Computed values

| formula | method | remark | log10(k$_{rev}$/s⁻¹) at 300 °C, per site at unit coverages |
|---|---|---|---|
| Mo(NH$_2$)(HF)F$_3$_ads → Mo(NH$_2$)F$_3$_ads + HF_ads on Mo$_2$N(001) (β phase, Mo/N surface termination) | harmonic transition-state theory on rev-vdW-DF2 | this method missed its lab check on barriers; a lower minimum than the products' lies just after the saddle | 10.3 |
| TiBr* → Ti* + Br* on Al-terminated Al$_3$Ti(110) | harmonic transition-state theory on optB88-vdW//rev-vdW-DF2 | the same calculation in rev-vdW-DF2 missed its lab check on barriers; the saddle has no imaginary mode on a rigid slab; the program warned about an electronic state | 9.4 |
| TaN(10$\bar{1}$1) surface reaction Ta(NH$_3$)Cl$_4$* → Ta(NH$_2$)Cl$_4$* + H* (ε phase, N-terminated slab) | harmonic transition-state theory on optB88-vdW//rev-vdW-DF2 | the same calculation in rev-vdW-DF2 missed its lab check on barriers; a bond is so stretched that an adsorbate may be little more than its pieces | -4.2 |
| carbon-depositing step CNH$_2$* → NH$_2$* + C* on aluminum-terminated Al$_3$Ta(110) | harmonic transition-state theory on r²SCAN+rVV10//rev-vdW-DF2 | the same calculation in rev-vdW-DF2 missed its lab check on barriers; a lower minimum than the products' lies just after the saddle | -0.4 |